Calculated properties

Formula  Space group  System  Theory  Remark  Result
adlayer of CoCp on Co(0001)  -  periodic surface cell of 1.33 square nanometres  rev-vdW-DF2  -  work function of the adsorbate-covered surface at 3.0 per nm² 4.15 eV; q_Bader per adsorbate (average, 3.0 nm⁻²) -0.13 e; work function of the adsorbate-covered surface at 4.5 per nm² 4.03 eV; q_Bader per adsorbate (average, 4.5 nm⁻²) -0.23 e; work function of the adsorbate-covered surface at 5.3 per nm² 4.44 eV; q_Bader per adsorbate (average, 5.3 nm⁻²) -0.20 e
wurtzite-type AlN with zinc substituted on 8.33% and silicon on 8.33% of the cation sites  -  (0001) layer biaxially strained by -3%, one Al40Zn4Si4N48 quasirandom cell, no configurational averaging  r2SCAN+rVV10  not checked against measurements  vL along c at constant D 11.34 km s⁻¹
the reaction Al(CH3CH(CH2)CH3)3Cl* + Rh(PF3)2* → Al(CH3CH(CH2)CH3)2Cl* + Rh(CH3CH(CH2)CH3)(PF3)2* on Al/Rh-terminated RhAl(110)  -  -  r2SCAN+rVV10//rev-vdW-DF2  this method puts whole depositions too far uphill; an adsorbate has partly split  energy of reaction with all species adsorbed separately -0.58 eV
elementary step CH3CH2CHC* → CH3CHCHC* + H* at the Al/Sc-terminated (111) surface of Al3Sc  -  -  harmonic transition-state theory on RPBE//rev-vdW-DF2  -  lg(k_fwd/s⁻¹) at 200 °C 4.7; lg(k_fwd/s⁻¹) at 300 °C 6.1; lg(k_fwd/s⁻¹) at 400 °C 7.0; log10 of the reverse rate constant in s⁻¹ at 300 °C, per site at unit coverages 8.8
ReAl6  Cmcm, no. 63  -  r2SCAN + defect scattering theory  not checked against measurements; this defect holds the excess only below a site fraction of about 4e-09 at 400 °C; only the initial slope, as a whole at.% may add far less; may not be converged with the cell's size  residual resistivity per at.% of excess Re (dilute limit, with Al vacancy as the compensating defect, at the 8f Al site) 281 μΩ cm
twofold-coordinated O with a dangling bond (bonded to two Hf) near the a-HfO2/monolayer-MoS2 interface  -  1.2 Å into the amorphous HfO2 from interface 1, Fermi level at the VBM of monolayer MoS2, against H2 molecules  HISS  one site in one model; not checked against measurements  defect formation energy at charge 0, measured from the H-passivated configuration of the site 2.85 eV; defect formation energy at charge -1, measured from the H-passivated configuration of the site 3.46 eV
reaction NiCp(NO)* + O* → Ni(cyclo[CCHCHCHCH])(NO)* + OH* on Ni(111)  -  -  harmonic transition-state theory on optB88-vdW//rev-vdW-DF2  the same calculation in rev-vdW-DF2 missed its lab check on barriers; a ligand is bound by another atom than usual  log10 of the reverse rate constant in s⁻¹ at 300 °C, per site at unit coverages 0.9
amorphous SiO2 surface at a coverage of 4.1 OH per nm²  -  N atom (in C4H12N, which has no bond to the surface; bonded to 3 H and C; donating 2 H bonds to O) of reacted tBuNH2 (turned into C4H12N (with H from the slab, with no bond to the surface)), surface concentration Γ = 0.69 nm⁻²  PBEsol ΔSCF on r2SCAN+rVV10 geometries  its lab check passed, but had no case like this; one small patch, and a learned potential made the glass; the surface is metastable, as it has a lower form; other products may be lower  N 1s binding energy (referenced to the vacuum level of the adsorbate-free surface, calibrated to one measured line) 407.17 eV
aqueous conversion of [Zn(C2H3N3)(H2O)5]²⁺ (octahedral, singlet, ligand bound by 1 ring N, protonated at ring N) to [Zn(C2H3N3)(H2O)4]²⁺ (trigonal bipyramidal, singlet, ligand bound by 1 ring N, protonated at ring N)  -  balanced by liquid water; ligand, in any protonation state: 1,2,4-triazole  LC-ωPBE-D3(BJ)/SMD//B3LYP-D4 with no outer waters  not checked against measurements  standard free energy change ΔG° at 25 °C 7.4 kJ/mol
YF3(010)  -  reaction Y(acac)* + F* + Sn(acac)2(g) → Y(acac)2* + SnF(acac)(g) at a top Y atom (originally bonded to 8 F), 1.66 nm² cell  HSE06-D3(BJ)//r2SCAN+rVV10  not checked against measurements; a state may be metastable  reaction energy of the ligand's uptake -0.20 eV
β-Si3N4(0001) surface terminated with 6.0 OH nm⁻² and 6.0 NH nm⁻²  -  dicarbonyl(methylcyclopentadienyl)(nitrosyl)molybdenum adsorbed, in-plane cell area 1.50 nm², pressure of the gas 10 Pa  transition-state theory on ωB97M-V//r2SCAN+rVV10  not checked against measurements; the slab has a lower form  log10 of the equilibrium fractional coverage by the intact molecule at 250 °C, ignoring reactions -6.2
aqueous cleavage of the Si-N bond of Si(OPO(OH)2)(OH)2-NHSiH3 (a cluster model of nitride in phosphoric acid) by H3PO4  -  associative pathway, 3 additional explicit waters, etchant concentration 1 mol/L  ωB97M-V/C-PCM//B3LYP-D4  this method missed its lab check; the change with temperature is unreliable; ωB97M-V's Si-N barriers are far below those from measured etch rates  log10 of the Eyring rate constant per bond (s⁻¹) at 80 °C and 1 M etchant 5.5; log10 of the Eyring rate constant per bond (s⁻¹) at 160 °C and 1 M etchant 6.8